* Si(100)(2×1) with OH–Si–Si–H dimers all oriented the same way in the row, after Cl replaces 0.8 OH/nm², recoil ejection of SiCl from the surface, 1.18 nm² cell, 0 K, one simulation of a 10.16 eV kick along the outward normal to the whole SiCl unit, which is anchored by 3 Si-Si bonds and whose Si sits 2.10 Å below the top atom: r²SCAN molecular dynamics Δr_max of the slab atoms as the ejected SiCl comes clear 1.32 Å
* initially bare Ge(100), with buckled dimers (p(2×2)), then modified (added F: 1.6 per nm²), recoil ejection of GeF from the surface, kick along the outward normal to the group GeF as a whole, which has 3 Ge-Ge bonds to the surface and whose Ge lies 1.68 Å below the highest atom, 1.28 nm² cell at 0 K, one trajectory after a recoil of 5.713 eV: r²SCAN molecular dynamics Δr_max of the slab atoms as the ejected GeF comes clear 1.80 Å
* Cl-modified monolayer MoS2 (8.6 Cl/nm²), recoil ejection of MoCl5 from the surface, single trajectory, recoil energy 1.24 eV, whole MoCl5 group kicked along the outward surface normal, 1 Mo–S bond to the surface, group's Mo atom 1.66 Å below the topmost atom, 1.40 nm² cell, 0 K: r²SCAN molecular dynamics Δr_max of the slab atoms as the ejected MoCl5 comes clear 0.67 Å
* molybdenum (110) (clean starting surface, added fluorine coverage 7.2 nm⁻²), recoil ejection of MoF from the surface, collective kick of the MoF unit (shared ligands in) along the surface normal, outward, 10 Mo–Mo, 1 Mo–F and 2 F–Mo bonds to the surface, Mo at −1.40 Å relative to the highest atom, 0.84 nm² cell, 0 K, one 9.206 eV trajectory: r²SCAN molecular dynamics Δr_max of the slab atoms as the ejected MoF comes clear 0.54 Å
* chlorinated rutile TiO2(110), with 2.6 terminal Cl and 2.6 bridging Cl per nm², recoil ejection of TiCl from the surface, recoil: 23.34 eV to whole TiCl, direction: outward normal, Ti-O bonds to surface: 5, depth of group's Ti below highest atom: 2.21 Å, cell: 1.15 nm², temperature: 0 K, one trajectory: r²SCAN molecular dynamics Δr_max of the slab atoms as the ejected TiCl comes clear 1.06 Å